DFT results

At the r²SCAN level, a Ga atom (bonded to 4 O; 3.32 Å from the defect) at interstitial H (charge -1; as a hydroxyl; nearest metals Ga at 2.4 Å, Ga at 2.4 Å, Zn at 2.6 Å, Zn at 3.1 Å and Zn at 3.1 Å) in amorphous InGaZnO4 (remark: not checked against measurements; a learned potential made the glass; metals trap two of the electrons, and in HSE06 such forms are almost never as stable as charge +1; includes a lasting rearrangement of the glass; without the cell's charged background, about 0.2 eV higher per unit of positive charge; with the core hole its sign may differ) shows an initial-state contribution to the Ga 1s binding energy shift from the average over Ga atoms in the defect-free film of 0.28 eV and a ΔE<sub>B</sub>(Ga 1s, initial state) with respect to the same site in the defect-free cell of 0.14 eV.